First-principles data

ZrPdZn₁₁ (space group P-1, triclinic), neutral Zn-site vacancy (next to 2 Pd and 8 Zn), 26 atoms/cell / r2SCAN meta-GGA / electronic DOS in a window of about ±0.4 eV centered on the Fermi energy: 0.333 states/eV per atom
Pt₂ZnAu (space group C2/c, monoclinic) / DFT (PBEsol) / ΔHf: -0.20 eV atom⁻¹
Hf2Sn2S5Se3 (space group Pm), neutral Sn-on-S antisite (site 2 of 5), 24-atom cell / HSE06+D3(BJ) (remark: doubtful: the cells may differ in a second way, such as a distortion that only some of them made, so their differences needn't come from the stated change) / calculated energy gap between occupied and unoccupied states: 0.000 eV
Co₁₂NiPd₃ (space group P-6m2, hexagonal) / PET-OMat-S (machine-learned potential) / volume: 11.8 A^3/atom